silicon (100) surface (2×1) whose dimers each carry one hydrogen atom and one NH2 group, with all the groups on the same side of the row, Cl atom (bonded to Si; one of 2 alike) of intact adsorbed SiHCl3, θ = 0.85 nm⁻²
functional: r2SCAN+rVV10
d(Cl–Si): 2.07 Å
z − z(top heavy atom of the adsorbate-free surface): 2.3 Å

α-cristobalite SiO2(101) with 4.9 Q³ silanols/nm², Cl atom (in Cl3Si; bonded to Si; one of 3 alike) of the adsorbed product of the step O-SiMe3* + SiCl4 → O-SiCl3* + SiMe3Cl (earlier: SiMe3(NMe2) binds at O-H and loses NMe2 as HNMe2), θ = 0.61 nm⁻²
functional: r2SCAN+rVV10
remark: the product may have lower forms
d(Cl–Si): 2.03 Å
z − z(top heavy atom of the adsorbate-free surface): 1.8 Å